Simulation summary

Crystal & Space group & Case & Functional & Remark & Principal ¹⁴N hyperfine value (smallest in size) [MHz] & Principal ¹⁴N hyperfine value (middle in size) [MHz] & Principal ¹⁴N hyperfine value (largest in size) [MHz] & Core-polarization part of the isotropic ¹⁴N hyperfine coupling [MHz] \\
\hline
Si2N2O & #36 & substitutional iron on the silicon site, charge 0, spin 2, about C1 symmetry, nucleus: N with 2 Si at 1.70 Å and 1 Fe at 1.88 Å, 1.88 Å from the atom with the most spin & HSE06 & - & 6.04 & 9.05 & 10.4 & -2.06 \\
β-Si3N4 & P63/m & Si on N's site next to interstitial H, charge -1, spin 1/2, on the N site with 3 Si at a mean 1.74 Å, about C1 symmetry, nucleus: N with 3 Si at 1.72 to 1.77 Å, 3.63 Å from the atom with the most spin & HSE06 & this charge is never the stable one & 11.3 & 11.3 & 15.4 & -1.03 \\
wurtzite AlN & P63mc & vacancy of Al next to interstitial H, charge 0, spin 1, about Cs symmetry, nucleus: N with 3 Al at 1.83 to 1.84 Å, 3.35 Å from the atom with the most spin & HSE06 & - & 4.06 & 4.57 & 20.8 & -5.64 \\
ZnGaInO4 & #10 & defect pair of substitutional nitrogen on the oxygen site and substitutional aluminum on the gallium site, Ga and Zn ordered in rows, charge +2, spin 1/2, on the O site with 2 Ga and 2 Zn at a mean 1.99 Å, about Cs symmetry, nucleus: N with 1 O at 1.37 Å, 1 Al at 1.85 Å and 2 Zn at 2.11 to 2.12 Å, part of the defect and with the most spin & HSE06 & - & -9.57 & -11.0 & 74.4 & -27.6 \\
α-quartz SiO2 & P3221 & B on Si's site next to N on O's site, charge -1, spin 1/2, about C1 symmetry, nucleus: N with 1 B at 1.53 Å and 1 Si at 1.69 Å, part of the defect and with the most spin & HSE06 & - & -13.9 & -14.7 & 106 & -39.2 \\
wurtzite GaN & P63mc & interstitial N, charge 0, spin 1/2, about Cs symmetry, nucleus: N with 4 Ga at 1.92 to 1.97 Å, 3.77 Å from the atom with the most spin, mean of 2 alike & HSE06 & - & 3.81 & 3.81 & 7.71 & -1.14 \\
h-BN & P63/mmc & C on N's site, at the measured lattice, charge 0, spin 1/2, about D3h symmetry, nucleus: N with 3 B at 1.44 to 1.45 Å, 4.35 Å from the atom with the most spin, mean of 3 alike & HSE06 & - & 0.06 & -0.10 & 1.06 & -0.40 \\
4H-SiC & P63mc & As on Si's site next to N on C's site, 4H polytype, charge +1, spin 1/2, on the hexagonal site of C and the quasi-cubic site of Si, about Cs symmetry, nucleus: N with 3 Si at 1.80 to 1.81 Å, part of the defect, 2.39 Å from the atom with the most spin & HSE06 & - & 60.6 & 60.7 & 97.4 & -11.5 \\
corundum (Al2O3) & - & substitutional nitrogen on the oxygen site, charge 0, spin 1/2, about C2 symmetry, nucleus: N with 4 Al at 1.89 to 2.02 Å, part of the defect and with the most spin & HSE06 & - & -19.2 & -19.3 & 95.7 & -37.3 \\